Simulation summary

Within r2SCAN+D3(BJ)-ATM, Zn at the Ga position (site 2 of 3) in ScGa3Al3N7 (R3m) (16.7% Zn) (remark: doubtful: the moment doesn't fit the electron count, so bands are partly filled on this k-mesh) is found to have a net spin moment of the cell of 0.750 μB and a largest spin moment on one atom of 0.344 μB. Within PET-OMAD-S (machine-learned potential), In5CP4 (I4/m) is found to have a shear modulus (Hill average) of 36.66 GPa, a Young's modulus (Hill average) of 95.76 GPa, an elastic constant C11 of 145.3 GPa, an elastic constant C12 of 57.16 GPa, an elastic constant C13 of 41.55 GPa and an elastic constant C33 of 169.9 GPa. Within GGA-PBEsol, a film with its surfaces parallel to the (101) planes of GdCo2B2 (about 10 Å thick, with Pt for the outermost Co) is found to have a work function of 5.16 eV. Within optB88-vdW, a (110) slab of SrCuGe (I41md) (12.1 Å film) (remark: doubtful: it includes the strain energy of another functional's geometry) is found to have a surface energy of 0.93 J/m2.